Computed values

Sn(NH3)ICl (space group P1) / the Wannier-Mott model (on r2SCAN's masses and permittivity) / binding energy of the exciton by the Wannier-Mott model: 0.316 eV / radius of the exciton by the Wannier-Mott model: 5.5 Å